reaction Ru(Me-amd)(CO)2* → Ru(Me-amd)(CO)* + CO* on Ru(10-15), Me-amd: N,N'-dimethylacetamidinate by optB88-vdW//rev-vdW-DF2 (remark: the same calculation in rev-vdW-DF2 missed its lab check) → activation energy (E_a) relative to the adsorbed reactant state 0.04 eV
CO dissociation (CO* → C* + O*) on Mo(110) with atomic carbon preadsorbed at 8.9 nm⁻², 1.12 nm² cell by rev-vdW-DF2 (remark: this method missed its lab check on clean surfaces' barriers; the surface itself rearranges; the layer rearranges into a higher form than its reference, and a lower one may exist; the layer has a lower arrangement that the search missed; may include a further rebuilding of the surface) → activation energy (E_a) relative to the adsorbed reactant state 0.75 eV, E_TS − E(separately adsorbed products) 2.40 eV
breakdown of Rh(C2H4)2 already adsorbed on rhodium (111) into Rh(C2H4)* and C2H4* by RPBE//rev-vdW-DF2 → activation energy (E_a) relative to the adsorbed reactant state 0.16 eV